First-principles data

[DFT-r2SCAN] SrCa2PN (Cc, no. 9): volume = 23 Å³/atom
[DFT-r2SCAN] Y2Ni2In (Cmmm, no. 65): formation energy = -0.5 eV/atom